Calculated properties

| crystal | space group | case | method | remark | result |
|---|---|---|---|---|---|
| spinel Sn3N4 | Fd-3m | neutral N vacancy, 28-atom cell | PBE+D3 | doubtful | total spin magnetic moment of the cell 0.333 μ_B; largest single-site spin moment (m_max) 0.028 μ_B |
| Al5In2PAs6 | P1 | V(As) (q = 0) (site 2 of 6), 28-atom cell | PBE | doubtful | total spin magnetic moment of the cell 0.334 μ_B; largest single-site spin moment (m_max) 0.024 μ_B |
| VLi6Br8 | I4/mmm | Te(Br) (6-fold site), 1 in 16 | SCAN | - | total spin magnetic moment of the cell 4.998 μ_B; largest single-site spin moment (m_max) 2.431 μ_B |
| Mn2Rb3Cl7 | I4/mmm | O(Cl) (site 3 of 3), 14.3% O | PBE | - | total spin magnetic moment of the cell 9 μ_B |
| Ga4Se3S | P3m1 | V(Ga) (q = 0) (site 1 of 4), 32-atom cell | rev-vdW-DF2 | doubtful | total spin magnetic moment of the cell 0.340 μ_B; largest single-site spin moment (m_max) 0.039 μ_B |
| α-MoCl3 | - | Se(Cl) (site 1 of 2), 1 in 24 | LDA | - | total spin magnetic moment of the cell 1 μ_B; largest single-site spin moment (m_max) 1.203 μ_B |
| GeHf5N8 | Pm | C(N) (site 4 of 8), 12.5% C | PBEsol | - | total spin magnetic moment of the cell 1 μ_B; largest single-site spin moment (m_max) 0.359 μ_B |
| Y2TaNbO8 | C2 | neutral Nb-on-Y antisite (site 1 of 2), 24-atom cell | PBEsol | - | total spin magnetic moment of the cell 2 μ_B; largest single-site spin moment (m_max) 0.785 μ_B |
| SnPb4Se3Te2 | Cm | Bi(Te) (site 2 of 2), 1 in 6 | PBE | doubtful: the moment doesn't fit the electron count, so bands are partly filled on this k-mesh | total spin magnetic moment of the cell 0.523 μ_B; largest single-site spin moment (m_max) 0.091 μ_B |
| GeCrTe3 | - | V(Te) (q = 0) in a sheet, 30-atom cell | HSE06 | - | total spin magnetic moment of the cell 18 μ_B; largest single-site spin moment (m_max) 3.654 μ_B |
| Cd6SSe5 | Cm | V(Cd) (q = 0) (site 2 of 6), 24-atom cell | PBE | doubtful: the moment doesn't fit the electron count, so bands are partly filled on this k-mesh | total spin magnetic moment of the cell 1.398 μ_B; largest single-site spin moment (m_max) 0.209 μ_B |
| NiMgO2 | C2/m | V(Ni) (q = 0) (site 2 of 2), 24-atom cell | PBE | doubtful | total spin magnetic moment of the cell 4 μ_B; largest single-site spin moment (m_max) 1.462 μ_B |